Simulation summary

Na2CuF4 [P21/c], -0.75% biaxial strain in the (100) plane
functional: PET-OMat-S (machine-learned potential)
ΔE vs. the undeformed cell: 0.388 meV atom⁻¹
mean in-plane stress σ∥ (positive = tensile): -0.633 GPa